Calculated properties

PET-OMAD-S (machine-learned potential) gives tetragonal cesium lithium magnesium sulfide CsLiMgS2 (No. 119) a lowest optical phonon frequency at Γ (imaginary shown as negative) of 62.90 1/cm.
DFT (r2SCAN) predicts that monoclinic iron aluminum oxide Fe9Al15O32 (No. 12) (remark: not the ground state) has a cell length a of 10.09 Å, a lattice parameter b of 5.720 Å, a length of lattice vector c of 19.10 Å and a conventional unit cell angle β of 100.1 degrees.
r2SCAN+rVV10 gives a tetragonal hafnium zirconium titanium nitride HfZrTi2N4(110) slab (No. 99) (8.8 Å thick layer) an E_vac − EF of 2.27 eV.
DFT (PBEsol) gives Ta4IrC2 (P21/m) a N(E) within ~0.4 eV of EF of 0.480 states/eV per atom.
DFT (PBEsol) gives GdPd2Si (Pnma) an incompressibility of 137 GPa.
hybrid DFT (HSE06) gives monoclinic copper indium tungsten oxide CuInW2O8 (No. 3) a theoretical max. energy gap near EF of 1.961 eV and a theoretical energy of the lowest unoccupied state relative to the highest occupied state of 1.961 eV.
OFR2 gives a tetragonal Ca-Pd compound Ca2Pd3(100) slab (No. 127) (14.0 Å thick layer) a N(E) within ~0.2 eV of EF of 0.335 states/eV per atom.
DFT (PBEsol) predicts that Mo2Sb3 (C2/m) has a volume per atom of 20.6 Å3/atom.
DFT (r2SCAN) predicts that a tetragonal Ti-Nb-Pd compound Ti2NbPd(110) slab (No. 123) (4.5 Å thick layer) has an E_vac − EF of 4.20 eV.
revTPSS gives a neutral Ge monovacancy (site 2 of 2) in monoclinic SnGe2Si3N8 (No. 6) (pure-element reservoirs, 28-atom supercell) (remark: doubtful: it includes the strain energy of another functional's geometry) a ΔEf of 8.18 eV.
DFT (r2SCAN) predicts that a tetragonal rubidium calcium trichloride(100) slab (No. 140) (11.0 Å thick layer) has an electron affinity χ of 1.76 eV.
DFT (r2SCAN) predicts that a substitutional In impurity at the Ir site in rhombohedral Ba-Ir-Rh-Cu compound BaIrRhCu (No. 160) (substituted fraction x = 1/8) has a cell length a of 4.385 Å, a length of lattice vector c of 16.53 Å, a mean dopant-site bond length (CN = 6) of 2.611 Å and a relative change in volume per atom of 1.024 %.
AM05 predicts that trigonal NbSi4C5 (No. 156) has a N(E) within ~0.4 eV of EF of 0.239 states/eV per atom.
r2SCAN+D3(BJ)-ATM+SOC gives the (100) surface of stannite CuZn2InS4 (I-42m) (8.1 Å film) a valence band maximum below the vacuum level of 5.17 eV.
DFT (r2SCAN) gives tetragonal strontium gold copper germanide SrAuCuGe2 (No. 119) a theoretical electronic band gap of 0.00 eV.
r2SCAN+D3(BJ)-ATM predicts that a substitutional Mo impurity at the Nb site in monoclinic indium orthoniobate (No. 13) (substituted fraction x = 1/4) (remark: doubtful: differences from other cells or methods may come from unequal k-meshes, smearings or other settings) has a maximum local spin moment of 0.560 μ_B.